Computed values

Calculations on Rh2CuIn3 [Cmmm] with DFT-LDA (remark: doubtful: it includes the strain energy of another functional's geometry) yield an E_form of -0.3 eV per atom.
Calculations on In2Ga2PAs3 [P3m1] (at a pressure of 6 GPa) with HSE06 hybrid DFT yield a lattice constant a of 4.005 angstrom, a c-axis length of 13.32 angstrom, a calculated density of 5.606 g/cc, an average distance from each atom to its closest neighbor of 2.433 angstrom, a distance from arsenic to the closest atom in its first coordination shell of 2.398 angstrom and a longest center-to-vertex distance in the As coordination polyhedron of 2.572 angstrom.
Calculations on Ga2At3 [I41/amd] (under biaxial strain of +1.5% in the (110) plane) with DFT-LDA (remark: doubtful) yield a density of states N(E) averaged over approximately EF ± 0.2 eV of 0.147 states/eV per atom.
Calculations on tetrataenite (NiFe) (under biaxial strain of +1.5% in the (110) plane) with HSE06 hybrid DFT (remark: doubtful: it relaxed to a cell whose proportions differ from the given one's by over 8%; without LO-TO splitting) yield a highest phonon wavenumber at q = 0 (without LO–TO splitting) of 249 cm-1.